PBEsol predicts that Zn hopping between interstitial positions in gallium phosphide (path: the lowest for long-range travel, charge 0) (remark: a rival form or path lies close; not checked against measurements) has a lowest principal value of the saddle's elastic dipole less the ground state's orientation average (positive if it expands the crystal) of -3.5 eV, a middle principal value of the saddle's elastic dipole less the ground state's orientation average (positive if it expands the crystal) of -0.8 eV and a highest principal value of the saddle's elastic dipole less the ground state's orientation average (positive if it expands the crystal) of 2.6 eV.
PBEsol predicts that Fe hopping between interstitial positions in α-quartz germanium dioxide (space group P3₁21) (path: the lowest for long-range travel along one line, charge +3) (remark: the supercell may bias an open shell's anisotropy; not checked against measurements) has a lowest principal value of the saddle's elastic dipole less the ground state's orientation average (positive if it expands the crystal) of -3.3 eV, a middle principal value of the saddle's elastic dipole less the ground state's orientation average (positive if it expands the crystal) of -1.2 eV and a highest principal value of the saddle's elastic dipole less the ground state's orientation average (positive if it expands the crystal) of 4.8 eV.
PBEsol predicts that Ca hopping between interstitial positions in cubic boron arsenide (space group F4̄3m) (path: the lowest for long-range travel, charge +2) (remark: not checked against measurements) has a lowest principal value of the saddle's elastic dipole less the ground state's orientation average (positive if it expands the crystal) of -16.1 eV, a middle principal value of the saddle's elastic dipole less the ground state's orientation average (positive if it expands the crystal) of 11.8 eV and a highest principal value of the saddle's elastic dipole less the ground state's orientation average (positive if it expands the crystal) of 11.8 eV.
r2SCAN gives Sb hopping between interstitial positions in c-boron nitride (path: the lowest for long-range travel, charge -1) (remark: a rival form or path lies close; not checked against measurements) a lowest principal value of the saddle's elastic dipole less the ground state's orientation average (positive if it expands the crystal) of -11.2 eV, a middle principal value of the saddle's elastic dipole less the ground state's orientation average (positive if it expands the crystal) of 16.6 eV and a highest principal value of the saddle's elastic dipole less the ground state's orientation average (positive if it expands the crystal) of 36.3 eV.
HSE06 predicts that the Fe–vacancy pair moving on the Ga sublattice in gallium arsenide (path: the lowest for long-range travel, charge -3) (remark: the same calculation in r2SCAN missed its lab check) has a lowest principal value of the saddle's elastic dipole less the ground state's orientation average (positive if it expands the crystal) of -4.3 eV, a middle principal value of the saddle's elastic dipole less the ground state's orientation average (positive if it expands the crystal) of -2.1 eV and a highest principal value of the saddle's elastic dipole less the ground state's orientation average (positive if it expands the crystal) of 4.1 eV.